Calculated properties

amorphous Al<sub>2</sub>O<sub>3</sub> with 7.2 OH/nm², reaction [C5H7O2]* + MoCl5 → Cl* + [C5H7O2]MoCl4* at a full inhibitor layer of acetylacetone (enol) (bound by Hacac + OH* → C5H7O2* + H2O; 3.6 per nm²), less one molecule per cell,, cell footprint 1.11 nm², gas pressure set to 10 Pa
functional: transition-state theory on HSE06-D3(BJ)//r2SCAN+rVV10
remark: not checked against measurements; an unconfirmed saddle; its electronic state is in doubt; one patch of a glass that a learned potential made; the product can fall back, so it assumes a further step that takes 1 s; the slab has a lower form; with estimated vibrations
common logarithm of the net per-site reaction rate in s⁻¹ at 250 °C, competition from other reactions ignored: -15.9
common logarithm of the net per-site reaction rate in s⁻¹ at 400 °C, competition from other reactions ignored: -15.8
common logarithm of the net per-site reaction rate in s⁻¹ at 550 °C, competition from other reactions ignored: -15.7

amorphous SiO2 with 4.1 OH per nm², reaction O-H* + MoO2Cl2 → O-MoO2Cl* + HCl at a full inhibitor layer of trimethoxy(phenyl)silane (bound by SiPh(OMe)3 + H* → SiC8H11O2* + CH4O; 2.1 per nm²), less one molecule per cell,, 1.45 nm² cell, gas at 10 Pa
functional: transition-state theory on rev-vdW-DF2//r2SCAN+rVV10
remark: not checked against measurements; one patch of a glass that a learned potential made; the reference layer relaxed to a lower form; the slab has a lower form; with estimated vibrations
common logarithm of the net per-site reaction rate in s⁻¹ at 250 °C, competition from other reactions ignored: -0.4
common logarithm of the net per-site reaction rate in s⁻¹ at 400 °C, competition from other reactions ignored: -0.5
common logarithm of the net per-site reaction rate in s⁻¹ at 550 °C, competition from other reactions ignored: -0.5

a-Si<sub>3</sub>N<sub>4</sub> surface bearing 4.3 NH<sub>2</sub> groups and 4.3 NH groups per nm², reaction [C5H7O2]* + Mo(NMe2)4 → NMe2* + [C5H7O2]Mo(NMe2)3 (Mo(NMe2)4 = tetrakis(dimethylamido)molybdenum) at a full inhibitor layer of acetylacetone (enol) (bound by Hacac + NH2* → C5H7O2* + NH3; 3.4 per nm²), cell footprint 1.16 nm², gas pressure set to 10 Pa
functional: transition-state theory on rev-vdW-DF2//r2SCAN+rVV10
remark: not checked against measurements; from a constrained structure, not a true saddle; its edge-sharing tetrahedra may be unusually reactive; one patch of a glass that a learned potential made; the final products' energy is unknown; the slab has a lower form; with estimated vibrations
common logarithm of the net per-site reaction rate in s⁻¹ at 150 °C, competition from other reactions ignored: -58.3
common logarithm of the net per-site reaction rate in s⁻¹ at 250 °C, competition from other reactions ignored: -47.7
common logarithm of the net per-site reaction rate in s⁻¹ at 350 °C, competition from other reactions ignored: -40.5

bare W(110), reaction Hf(NMe2)4 → C8H23HfN4* + H* (by C-H scission; Hf(NMe2)4 = tetrakis(dimethylamido)hafnium) at a full inhibitor layer of trimethoxy(propyl)silane (bound by Si(nPr)(OMe)3 → SiC5H13O2* + CH2O* + ½ H2; 2.0 per nm²), less one molecule per cell,, 1.48 nm² cell, gas at 10 Pa
functional: transition-state theory on rev-vdW-DF2//r2SCAN+rVV10
remark: not checked against measurements; the reference layer relaxed to a lower form; with estimated vibrations
common logarithm of the net per-site reaction rate in s⁻¹ at 150 °C, competition from other reactions ignored: 4.1
common logarithm of the net per-site reaction rate in s⁻¹ at 250 °C, competition from other reactions ignored: 4.1
common logarithm of the net per-site reaction rate in s⁻¹ at 350 °C, competition from other reactions ignored: 3.5

bare TiN(100), reaction Ru(tmm)(CO)3 → Ru(tmm)(CO)2* + CO* (Ru(tmm)(CO)3 = tricarbonyl(trimethylenemethane)ruthenium) at a full inhibitor layer of benzotriazole (bound by benzotriazole → C6H4N3* + ½ H2; 5.0 per nm²), less one molecule per cell,, 1.78 nm² cell, gas at 10 Pa
functional: transition-state theory on r2SCAN+rVV10
remark: not checked against measurements; a higher saddle may lie on the way; from a constrained structure, not a true saddle; the product can fall back, so it assumes a further step that takes 1 s; with estimated vibrations
common logarithm of the net per-site reaction rate in s⁻¹ at 150 °C, competition from other reactions ignored: -30.7
common logarithm of the net per-site reaction rate in s⁻¹ at 250 °C, competition from other reactions ignored: -27.1
common logarithm of the net per-site reaction rate in s⁻¹ at 350 °C, competition from other reactions ignored: -24.9

bare (0001) face of ruthenium, reaction Ru(tmm)(CO)3 → Ru(tmm)(CO)2* + CO* (Ru(tmm)(CO)3 = tricarbonyl(trimethylenemethane)ruthenium) at a full inhibitor layer of 1,3-dimethylimidazol-2-ylidene (bound by IMe → C5H7N2* + ½ H2; 3.8 per nm²), cell footprint 1.57 nm², gas pressure set to 10 Pa
functional: transition-state theory on r2SCAN+rVV10
remark: not checked against measurements; from a constrained structure, not a true saddle; the final products' energy is unknown; with estimated vibrations
common logarithm of the net per-site reaction rate in s⁻¹ at 150 °C, competition from other reactions ignored: -43.4
common logarithm of the net per-site reaction rate in s⁻¹ at 250 °C, competition from other reactions ignored: -35.4
common logarithm of the net per-site reaction rate in s⁻¹ at 350 °C, competition from other reactions ignored: -29.8